First-principles data

the reaction RuO(cymene)* → Ru(cymene)* + O* on Ru(0001), cymene: p-cymene
functional: harmonic transition-state theory on rev-vdW-DF2
remark: this method missed its lab check on barriers
log10 of the forward rate constant in s⁻¹ (200 °C): 11.5
log10 of the forward rate constant in s⁻¹ (300 °C): 11.8
log10 of the forward rate constant in s⁻¹ (400 °C): 12.0
log10 of the backward rate constant in s⁻¹ (300 °C, per site at unit coverages): 6.6

reaction Al(N(CH3)2)(CH3)* → Al(N(CH3)2)* + CH3* on Mo(321)
functional: harmonic transition-state theory on RPBE//rev-vdW-DF2
log10 of the forward rate constant in s⁻¹ (200 °C): 9.5
log10 of the forward rate constant in s⁻¹ (300 °C): 10.0
log10 of the forward rate constant in s⁻¹ (400 °C): 10.3
log10 of the backward rate constant in s⁻¹ (300 °C, per site at unit coverages): 4.2